Computed values

According to optB88-vdW, Ta₁₆Nb₄C₁₅S (space group Cm) has an electronic DOS in a window of about ±0.4 eV centered on the Fermi energy of 0.364 states/eV per atom. According to HSE06, La₆Sc₃PdIr₁₁Sb₉ (space group C222) has an electronic DOS in a window of about ±0.4 eV centered on the Fermi energy of 0.421 states/eV per atom. According to PBEsol, the Mn-Al-Zn compound Mn₄AlZn₃ (space group Im3̄m) has an electronic DOS in a window of about ±0.4 eV centered on the Fermi energy of 0.644 states/eV per atom, a spin polarization ratio near the Fermi energy of -48.32 %, a Voigt–Reuss–Hill shear modulus of 57.87 GPa, an E_VRH of 153.4 GPa, a maximum zone-centre vibrational frequency of the computational cell of 351.6 cm-1 and a highest spin moment of any atom of 2.554 Bohr magnetons. According to HSEsol+SOC, the point defect Ge_Si in La₅Si₂Sb (space group Fmmm) (1 out of 8) has an electronic DOS in a window of about ±0.4 eV centered on the Fermi energy of 0.942 states/eV per atom.